Calculated properties

compound; symmetry; case; experiment; method; result
Mo₃S₂Se₄; Cm; (001) biaxial strain, ε = +0.75%; -; HSE06+D3(BJ); calculated Eg^dir 1.969 eV
C6H12S2; P-1; at 0.5 GPa; -; MS1; calculated Eg^dir 2.642 eV
SnIn₂F₆; Fm3̄m; -; -; HSE06@PBE; calculated Eg^dir 4.104 eV
ordered Mg₀.₂Cd₀.₄Hg₀.₄Te; R3m; -; -; HSE06; calculated Eg^dir 0.826 eV
Sc₂O₃; Pbcn; -; Sc2O3 (Ia-3): band gap 6.0 eV (approximate); PBEsol; calculated Eg^dir 3.621 eV
rhombohedral TiBaO₃; -; -; TiBaO3 (P4mm): smallest direct gap 3.05 eV (298 K, optical absorption); PBEsol; calculated Eg^dir 2.629 eV
ZrMo2O8; C2/m; +0.8% uniaxial strain along [001]; -; rev-vdW-DF2; calculated Eg^dir 3.048 eV
Al₅InAs₃P₃; P3m1; -; -; HSE06; "calculated Eg^dir 2.049 eV; hole effective mass (harmonic mean over directions) 0.314 m₀"